Simulation summary

Task: estimate the HSE06+D3(BJ) result for interstitial hydrogen near the interface between amorphous SiO2 and monolayer MoS2 (0.4 Å from interface 2 on the monolayer MoS2 side, q = +1: bonded to 1 O, q = -1: bonded to 1 S) (remark: one site in one model; a metastable level; this method missed its lab check; includes rebonding).
Answer: vertical 0 → +1 transition level above the valence band maximum of monolayer MoS2 0.73 eV, reorganization energy in the final charge state, q = 0 → +1 1.34 eV and total mass-weighted displacement, +1/0 3.6 amu^½ Å